Calculated properties

Calculations on the etch step *RuO2 + *F → RuO2F(g) (the Ru is an adatom, and takes F from the terrace) on Ru(0001) with a terrace F coverage of 1.0 nm⁻² (1.01 nm² slab cell) with RPBE//r²SCAN+rVV10 (remark: not checked against measurements; a higher saddle may lie on the way; the open-shell product is less sure) yield an overall activation barrier including product desorption (maximum energy increase from any state to a subsequent one) of 3.18 eV.